{"formula": "4H-SiC", "sg": "P63mc", "case": "V on C's site, 4H polytype, quasi-cubic (k) C site, charge +3, V relaxed off the site, like an interstitial beside a vacancy, no free-carrier scattering, 1e20 defects/cm³, averaged over directions", "xc": "HSE06 (partly with r2SCAN force constants) + T-matrix and Boltzmann transport", "remark": "the same calculation in r2SCAN missed its lab check on dopants that give free carriers; the defect's scattering is probably a little low; from a small supercell, whose images affect the defect strongly", "reduction of the lattice thermal conductivity at 300 K [%]": 68, "added thermal resistivity at 300 K [m K/kW]": 4.4}